r2SCAN+rVV10 predicts that a free-standing (011) film of 3 cation layers cut from polar orthorhombic (Pmn21) HfO2 (indexed on a 3.4 × 5.1 × 3.8 Å cell, bare, faces named by its polarization as cut) (remark: not checked against measurements; the film left that phase as it relaxed, and what it became depends on the search) has an average net cation charge from Bader analysis in cation layer 1, counted from the face with positive bound charge of 2.63 e, an average net cation charge from Bader analysis in cation layer 2, counted from the face with positive bound charge of 2.67 e and an average net cation charge from Bader analysis in cation layer 3, counted from the face with positive bound charge of 2.63 e.